Calculated properties

crystal & symmetry & case & method & result \\
\hline
Li2Cu7Zn3 & Fmmm, no. 69 & - & r²SCAN & bandwidth of hyperbolic dispersion 0.00 eV; CIELAB chroma C*ab 21; L* value 92; redness (a*) -1; b* value 21; minimum principal-axis plasma energy ħω_p,min 7.46 eV \\
Hf4ZrC4 & I4/m & - & the Boltzmann equation for a metal (on r²SCAN's electron-phonon coupling, with PBEsol's spin-orbit correction) & electronic mean free path ℓ at room temperature from r²SCAN, with any spin–orbit coupling correction included 10.7 nm; phonon-limited electrical resistivity at room temperature (r2SCAN, including any spin-orbit correction) 24.29 uOhm cm; r2SCAN resistivity of a square wire of width 8 nm at room temperature, including any spin-orbit correction 42.1 uOhm cm; r2SCAN Drude scattering time τ of electrons at room temperature, including any SOC correction 18.2 fs; ρ_max/ρ_min over crystal directions 1.01; ρel-ph (T = 300 K, lowest-resistivity direction) 24.18 uOhm cm \\
ordered Hg0.2Cd0.8S & R3m, no. 160 & temperature: 300, mass of: Hg, mass: 65.4 & Boltzmann equation in r²SCAN, with Hg's mass set to 65.4 & relative coherence contribution to the lattice thermal conductivity at room temperature (BTE, r2SCAN, one element's mass changed) 4.06 %; Γ_4ph/Γ_total of heat-carrying phonons at room temperature (r2SCAN, BTE, mass of one element changed) 41.9 %; mean free path Λ50 at which the normalized cumulative κ_lat reaches 0.5 (r²SCAN BTE, one element's mass modified, T = 300 K) 45.3 nm; BTE-calculated LTC along the a axis at room temperature using r2SCAN with one element assigned a different mass 4.45 W m-1 K-1; b-axis lattice thermal conductivity at room temperature (BTE, r2SCAN) with the atomic mass of one element changed 4.45 W m-1 K-1; c-axis lattice thermal conductivity at room temperature from the Boltzmann transport equation in r2SCAN with the atomic mass of one element altered 3.51 W m-1 K-1 \\
Rb3Se2S & P-62m & - & r²SCAN+rVV10 & bulk modulus B0 18 GPa \\
Pb2PtO4 & Pbam & - & r²SCANh & calculated bandgap energy 1.35 eV \\
ZrSnO4 & Cmmm & start: r²SCAN & GW (G0W0 from r²SCAN) & calculated bandgap energy 4.36 eV \\
HfAsH & P-6m2, no. 187 & - & r²SCAN+rVV10 & mean atomic volume 13.4 Å³ per atom \\
MgV5O10 & P1, no. 1 & - & r²SCAN+U & thermal-conductivity-weighted median phonon mean free path Λ50 at room temperature (Boltzmann transport, r2SCAN with Hubbard U) 18.7 nm; Γ_4ph/Γ_total of heat-carrying phonons at room temperature (r2SCAN+U, BTE) 11.1 % \\